CuIrO4 [Cmmm]
functional: DFT (r2SCAN)
log-log slope of magnetic moment versus volume: -0.21
B: 206 GPa

La1 Tl1 Zn1 [#194]
functional: DFT (r2SCAN)
log-log slope of magnetic moment versus volume: -2.36
B: 56.8 GPa

F9 Fe2 Sc1 [#164]
functional: r2SCAN+U
log-log slope of magnetic moment versus volume: 0.04
B: 109 GPa

Ba1 Ca2 Ni1 Sr1 [#123]
functional: DFT (r2SCAN)
log-log slope of magnetic moment versus volume: 0.78
B: 20.5 GPa

NiAs-type chromium antimonide [#194]
functional: DFT (r2SCAN)
log-log slope of magnetic moment versus volume: 0.73
B: 75.6 GPa

Ir2 La5 Sb1 [#140]
functional: DFT (r2SCAN)
log-log slope of magnetic moment versus volume: 3.71
B: 54.1 GPa

Ga1 Ni9 Zn2 [#123]
functional: DFT (r2SCAN)
log-log slope of magnetic moment versus volume: 0.99
B: 196 GPa

Ti3VRh2 [Cmmm]
functional: DFT (r2SCAN)
log-log slope of magnetic moment versus volume: 4.28
B: 179 GPa